Calculated properties

| Formula | Space group | Method | Remark | Energy of mixing from LiAg3ZrSe4 and LiCu3ZrSe4 in the P-43m structure [meV/atom] |
|---|---|---|---|---|
| LiCu2AgZrSe4 | P-42m | SCAN0 | doubtful: it includes the strain energy of another functional's geometry | -10.34 |